DFT results

formula  symmetry  system  theory  remark  result
anatase titania  I4_1/amd  aluminum on the titanium site  DD-RSH-CAM  this charge state isn't settled  distance from the Al atom to its nearest neighbour, O (charge +3) 1.73 Å; displacement of the Al atom from the lattice site (charge +3) 0.55 Å; distance from the Al atom to its nearest neighbour, O (charge +2) 1.75 Å; displacement of the Al atom from the lattice site (charge +2) 0.54 Å; distance from the Al atom to its nearest neighbour, O (charge -1) 1.91 Å; displacement of the Al atom from the lattice site (charge -1) 0.00 Å
α-quartz germania  P3_121  aluminum on the germanium site  r²SCAN  this charge state isn't settled  distance from the Al atom to its nearest neighbour, O (charge +3) 1.70 Å; displacement of the Al atom from the lattice site (charge +3) 2.09 Å; distance from the Al atom to its nearest neighbour, O (charge 0) 1.71 Å; displacement of the Al atom from the lattice site (charge 0) 0.19 Å
cubic dysprosia  -  aluminum interstitial  DD-RSH-CAM  -  distance from the Al atom to its nearest neighbour, O (charge +3) 1.73 Å; distance from the Al atom to its nearest neighbour, O (charge +2) 1.71 Å; distance from the Al atom to its nearest neighbour, O (charge +1) 1.81 Å; distance from the Al atom to its nearest neighbour, O (charge 0) 1.83 Å; distance from the Al atom to its nearest neighbour, O (charge -1) 1.78 Å
ferroelectric lithium tantalate  R3c  aluminum on the lithium site  HSE06  this charge state isn't settled  distance from the Al atom to its nearest neighbour, O (charge +2) 1.90 Å; displacement of the Al atom from the lattice site (charge +2) 0.22 Å
rhombohedral BTO  -  aluminum interstitial  DD-RSH-CAM  this charge state isn't settled  distance from the Al atom to its nearest neighbour, O (charge +3) 1.78 Å; distance from the Al atom to its nearest neighbour, O (charge +2) 1.78 Å
zircon-type hafnium orthosilicate  -  aluminum interstitial  HSE06  the guest may have taken a host atom's site  distance from the Al atom to its nearest neighbour, O (charge -1) 1.67 Å; distance from the Al atom to its nearest neighbour, O (charge -3) 1.71 Å
tetragonal PbTiO3  P4mm  Al on Pb's site  DD-RSH-CAM  -  distance from the Al atom to its nearest neighbour, O (charge +1) 1.78 Å; displacement of the Al atom from the lattice site (charge +1) 1.32 Å; distance from the Al atom to its nearest neighbour, O (charge 0) 1.78 Å; displacement of the Al atom from the lattice site (charge 0) 1.34 Å